Co$_{5}$Te$_{8}$ (C2/m, #12) by PBEsol → D(E) averaged from about 0.4 eV below to about 0.4 eV above E$_{F}$ 0.638 states/eV per atom, spin polarization near the Fermi level -9.44 %